{"compound": "adsorbate-free TiN(100) paired with non-crystalline Al2O3 bearing 7.2 OH per square nanometre", "system": "initial uptake of WF6 with no inhibitor, precursor pressure of 10 Pa", "method": "transition-state theory on optB88-vdW//r2SCAN+rVV10 (no better than guessing on published processes)", "remark": "r2SCAN+rVV10 missed its lab check on sticking probabilities; first steps on ideal surfaces, not a film's selectivity; one patch of a glass that a learned potential made; the slab has a lower form; this approach missed its lab check on selectivity; uptake on Al2O3 may be too high; uptake on TiN(100) may be too high", "log10 of the uptake rate ratio, TiN(100) versus Al2O3, 250 °C": 0.1, "log10 of the uptake rate ratio, TiN(100) versus Al2O3, 400 °C": 0.7}